Within ωB97X-D3(BJ), gaseous PdCl2(tmeda) (name: dichloro(tetramethylethylenediamine)palladium) is found to have a Pd-Cl distance (center to ligand) of 2.269 Å, a Pd-N distance (center to ligand) of 2.106 Å, a Cl-Pd-Cl angle of 92 degrees, a smallest Cl-Pd-N angle of 91 degrees, a largest Cl-Pd-N angle of 176 degrees and a N-Pd-N angle of 86 degrees.